Computed values

At the PET-OMAD, anharmonic (SCPH), static frequency at 300 K (on a structure that the potential relaxed and DFT didn't) level, Al(OH)3 [R3c] (temperature: 300) shows a static SCPH frequency of the lowest zone-center optical mode at room temperature using an MLIP of 73 1/cm.
At the PET-OMat, anharmonic (SCPH), static frequency at 300 K (on a structure that the potential relaxed and DFT didn't) level, cubic manganese hexafluorozirconate [Fm-3m] (temperature: 300) shows a static SCPH frequency of the lowest zone-center optical mode at room temperature using an MLIP of 34 1/cm.